Calculated properties

Calculations on Ca2Cu(AsO4)2·2H2O [P21/c] with DFT (r2SCAN) yield an electron effective mass me* at 6° to [101] of 7.8 m0 and an electron effective mass me* at 4° to [10−1] of 24 m0.

With DFT (r2SCAN), we obtain for La3NbO7 [Cmcm] a c-axis electron effective mass of 0.76 m0, a me*[100] of 7.0 m0 and an electron effective mass me* along the b direction of 13 m0.

Calculations on AsNaO4Rb2 [P21/m] with DFT (r2SCAN) yield an electron effective mass at 23° from the a axis of 0.43 m0 and a me* perpendicular to that axis of 0.45 m0.

Calculations on Ba3SrTe4 [Cmmm] with r2SCAN+rVV10 yield an electron effective mass me* along the b direction of 0.39 m0, a me*[100] of 0.40 m0 and a c-axis electron effective mass of 0.40 m0.